First-principles data

4H-SiC (P63mc), Si on C's site next to interstitial F, on the quasi-cubic site of C, net spin 0 μB at charge +3 and 1 μB at charge +2 / r2SCAN + one-dimensional multiphonon theory with HSE06 coupling (remark: one charge is never the lowest (negative U); the carrier changes its orbital on the way; from an extrapolated curve; other routes probably dominate; such values missed their lab check badly, and real capture can be far faster) / direct multiphonon capture cross-section at 300 K (electron capture at charge +3): 2.1e-14 cm²
baddeleyite-type hafnium oxide, interstitial H atom adjacent to an O vacancy, 4-fold Hf-coordinated O site, mean distance 2.20 Å, total magnetic moment 0 μB for q = -1 and 1 μB for q = -2 / HISS + one-dimensional multiphonon theory with HSE06 coupling (remark: such values missed their lab check badly, and real capture can be far faster) / direct multiphonon capture cross-section at 300 K (electron capture at charge -1): 1.1e-16 cm²
BN (F-43m), vacancy of N, net spin 1 μB at charge 0 and 0 μB at charge -1 / HISS + one-dimensional multiphonon theory with HSE06 coupling (remark: a lower electronic state was found; other routes probably dominate; such values missed their lab check badly, and real capture can be far faster) / direct multiphonon capture cross-section at 300 K (electron capture at charge 0): 2.1e-17 cm²
wurtzite AlN (P63mc), Ti on Al's site, net spin 1 μB at charge 0 and 2 μB at charge -1 / HISS + one-dimensional multiphonon theory with HSE06 coupling (remark: such values missed their lab check badly, and real capture can be far faster) / direct multiphonon capture cross-section at 300 K (electron capture at charge 0): 3.5e-17 cm²
beta-silicon nitride, N vacancy adjacent to an O-for-N substitution, N sites with 3 Si ligands, mean bond length 1.73 Å, and 3 Si ligands, mean bond length 1.74 Å, net spin moment 0 μB when the charge is -2 and 1 μB when it is -3 / DD-r2SCAN + one-dimensional multiphonon theory with HSE06 coupling (remark: the repulsion is overstated; such values missed their lab check badly, and real capture can be far faster) / direct multiphonon capture cross-section at 300 K (electron capture at charge -2): 5.6e-21 cm²
rutile titanium dioxide (P4_2/mnm), Co-for-Ti substitution, net magnetization 2 μB (q = +1), 1 μB (q = 0) / DD-r2SCAN + one-dimensional multiphonon theory with HSE06 coupling (remark: one charge is never the lowest (negative U); the same atoms are lower as another defect; depends on the cell's size; the host also self-traps holes; from an extrapolated curve; such values missed their lab check badly, and real capture can be far faster) / direct multiphonon capture cross-section at 300 K (hole capture at charge 0): 3.5e-15 cm²
monoclinic gallium oxide, Ga vacancy adjacent to a Ca-for-Ga substitution, Ga sites with 4 O ligands, mean bond length 1.84 Å, and 6 O ligands, mean bond length 2.00 Å, net spin moment 1 μB when the charge is +1 and 2 μB when it is 0 / HSE06 + one-dimensional multiphonon theory (remark: the same atoms are lower as another defect; the spin is unsure; may be a broken-symmetry spin state; the host also self-traps holes; such values missed their lab check badly, and real capture can be far faster) / direct multiphonon capture cross-section at 300 K (hole capture at charge 0): 1.2e-15 cm² / direct multiphonon capture cross-section at 150 K (hole capture at charge 0): 1.9e-15 cm² / direct multiphonon capture cross-section at 450 K (hole capture at charge 0): 8.4e-16 cm² / direct multiphonon capture coefficient at 300 K (hole capture at charge 0): 7.1e-09 cm³/s / activation energy of the capture cross-section near 300 K (hole capture at charge 0): -0.02 eV
wurtzite zinc oxide, Zn vacancy adjacent to an In-for-Zn substitution, net magnetization 1 μB (q = 0), 0 μB (q = -1) / DD-r2SCAN + one-dimensional multiphonon theory with HSE06 coupling (remark: the carrier changes its orbital on the way; such values missed their lab check badly, and real capture can be far faster) / direct multiphonon capture cross-section at 300 K (electron capture at charge 0): 1.8e-19 cm²
bixbyite indium oxide (Ia-3), In vacancy adjacent to a Mo-for-In substitution, In sites with 6 O ligands, mean bond length 2.18 Å, and 6 O ligands, mean bond length 2.19 Å, net spin moment 1 μB when the charge is +1 and 0 μB when it is 0 / r2SCAN + one-dimensional multiphonon theory with HSE06 coupling (remark: one charge is never the lowest (negative U); other routes probably dominate; such values missed their lab check badly, and real capture can be far faster) / direct multiphonon capture cross-section at 300 K (electron capture at charge +1): 9.7e-15 cm²
ordered Hf0.5Zr0.5O2 (Pc), Sc-for-Hf substitution, net magnetization 2 μB (q = +1), 1 μB (q = 0) / HISS + one-dimensional multiphonon theory with HSE06 coupling (remark: the same atoms are lower as another defect; the host also self-traps holes; such values missed their lab check badly, and real capture can be far faster) / direct multiphonon capture cross-section at 300 K (hole capture at charge 0): 1.4e-14 cm²
wurtzite gallium nitride (P6_3mc), Ga vacancy adjacent to a Zn-for-Ga substitution, net magnetization 1 μB (q = +1), 0 μB (q = 0) / r2SCAN + one-dimensional multiphonon theory with HSE06 coupling (remark: the same atoms are lower as another defect; other routes probably dominate; depends on where the coupling is taken; such values missed their lab check badly, and real capture can be far faster) / direct multiphonon capture cross-section at 300 K (electron capture at charge +1): 3.3e-23 cm²
α-Al2O3 (R-3c), Na on Al's site, net spin 2 μB at charge +2 and 3 μB at charge +1, in a metastable form at charge +1 / HISS + one-dimensional multiphonon theory with HSE06 coupling (remark: the spin is unsure; a lower electronic state was found; the carrier changes its orbital on the way; from an extrapolated curve; other routes probably dominate; such values missed their lab check badly, and real capture can be far faster) / direct multiphonon capture cross-section at 300 K (electron capture at charge +2): 4.4e-17 cm²
diamond cubic silicon (Fd-3m), interstitial F atom adjacent to a substitutional Ge impurity, total magnetic moment 1 μB for q = 0 and 0 μB for q = -1, metastable configuration at q = 0 / HSE06 + one-dimensional multiphonon theory (remark: one charge is never the lowest (negative U); the pair isn't bound at some charges; from an extrapolated curve; near or past the s-wave limit, so it only shows fast capture; such values missed their lab check badly, and real capture can be far faster) / direct multiphonon capture cross-section at 300 K (hole capture at charge -1): 2.1e-13 cm² / direct multiphonon capture cross-section at 150 K (hole capture at charge -1): 3.2e-13 cm² / direct multiphonon capture cross-section at 450 K (hole capture at charge -1): 1.5e-13 cm² / direct multiphonon capture coefficient at 300 K (hole capture at charge -1): 3.3e-06 cm³/s / activation energy of the capture cross-section near 300 K (hole capture at charge -1): -0.02 eV
baddeleyite (zirconia), Tc-for-Zr substitution, net magnetization 1 μB (q = -4), 0 μB (q = -5) / DD-r2SCAN + one-dimensional multiphonon theory with HSE06 coupling (remark: one charge is never the lowest (negative U); the repulsion is overstated; such values missed their lab check badly, and real capture can be far faster) / direct multiphonon capture cross-section at 300 K (electron capture at charge -4): 2.8e-21 cm²
InGaZnO4 (P2/m), Li on Zn's site next to N on O's site, with its cations ordered, on the O site with 2 Ga + 2 Zn neighbours at a mean 2.03 Å, net spin 2 μB at charge +2 and 1 μB at charge +1, in a metastable form at charge +1 / r2SCAN + one-dimensional multiphonon theory with HSE06 coupling (remark: one charge is never the lowest (negative U); from an extrapolated curve; near or past the s-wave limit, so it only shows fast capture; depends on where the coupling is taken; such values missed their lab check badly, and real capture can be far faster) / direct multiphonon capture cross-section at 300 K (electron capture at charge +2): 1.1e-12 cm²
CuAu-I ordered InGaAs2 (P-4m2), Re on Ga's site, net spin 1 μB at charge +1 and 0 μB at charge 0 / HISS + one-dimensional multiphonon theory with HSE06 coupling (remark: other routes probably dominate; such values missed their lab check badly, and real capture can be far faster) / direct multiphonon capture cross-section at 300 K (electron capture at charge +1): 3.1e-24 cm² / direct multiphonon capture cross-section at 300 K (hole capture at charge 0): 2.5e-23 cm²